Computed values

## clean (101̄0) surface of AlN, surface Al atom (bonded to 3 N, and to Cl of the adsorbate; level with the adsorbate-free surface's top heavy atom) beside intact adsorbed SiHCl3, 1.08 nm⁻² coverage
PBEsol ΔSCF on r2SCAN+rVV10 geometries results
remark: its lab check passed, but had no case like this; partly dissociated, with a bond stretched by over 18%; its calibration, in a metal, may not carry over; at best metastable, as a reacted form is lower
core-level Al 2p3/2 binding energy (from the vacuum level of the adsorbate-free surface, calibrated to one measured line): 77.94 eV